Calculated properties

* W(110)-(2×1)-O (0.5 ML, threefold hollow sites), tetrakis(dimethylamido)hafnium adsorbed on a full inhibitor layer of (dimethylamino)trimethylsilane (bound by SiMe3(NMe2) → SiC3H9* + C2H6N*; 1.2 per nm²), less one molecule per cell,, supercell area of 1.70 nm²: rev-vdW-DF2//r²SCAN+rVV10 (remark: not checked against measurements) E_ads of the molecule (negative = bound) -2.34 eV
* clean (111) surface of copper, hydridodimethylaluminium adsorbed on a full inhibitor layer of aniline (bound by aniline → C6H6N* + ½ H2; 5.4 per nm²), less one molecule per cell,, supercell area of 1.48 nm²: optB88-vdW//r²SCAN+rVV10 (remark: not checked against measurements) E_ads of the molecule (negative = bound) -0.66 eV
* TiN (100), bare, MoCl5 adsorbed on a full inhibitor layer of 1,3-diisopropylimidazol-2-ylidene (bound by IiPr → C9H15N2* + ½ H2; 1.7 per nm²), supercell area of 1.78 nm²: r²SCAN+rVV10 (remark: not checked against measurements; its electronic state is in doubt) E_ads of the molecule (negative = bound) -4.45 eV
* clean (0001) surface of ruthenium, tetrakis(dimethylamido)hafnium adsorbed on a full inhibitor layer of butylsilane (bound by SiH3(nBu) → SiC4H10* + H2; 6.3 per nm²), supercell area of 1.57 nm²: rev-vdW-DF2//r²SCAN+rVV10 (remark: not checked against measurements; the reference layer relaxed to a lower form) E_ads of the molecule (negative = bound) -0.58 eV
* amorphous HfO2 with 6.7×10¹⁴ OH/cm², (cyclopentadienyl)tris(dimethylamido)hafnium adsorbed on a full inhibitor layer of benzotriazole (bound by benzotriazole + OH* → C6H4N3* + H2O; 4.2 per nm²), less one molecule per cell,, supercell area of 1.19 nm²: rev-vdW-DF2//r²SCAN+rVV10 (remark: not checked against measurements; one patch of a glass that a learned potential made) E_ads of the molecule (negative = bound) -0.72 eV
* bare noncrystalline Al2O3, tetrakis(tert-butoxo)hafnium adsorbed, supercell area of 1.11 nm²: optB88-vdW//r²SCAN+rVV10 (remark: not checked against measurements; crowded by its periodic images; one patch of a glass that a learned potential made) E_ads of the molecule (negative = bound) -4.00 eV
* TiC (100), bare, bis(cyclopentadienyl)ruthenium adsorbed, supercell area of 1.21 nm²: optB88-vdW//r²SCAN+rVV10 (remark: not checked against measurements) E_ads of the molecule (negative = bound) -0.70 eV
* amorphous Si2N2O slab bearing NH2 (1.7 nm⁻²), OH (3.4 nm⁻²) and NH (3.4 nm⁻²), bis(cyclopentadienyl)ruthenium adsorbed, supercell area of 1.18 nm²: ωB97M-V//r²SCAN+rVV10 (remark: not checked against measurements; one patch of a glass that a learned potential made; the slab has a lower form) E_ads of the molecule (negative = bound) -0.87 eV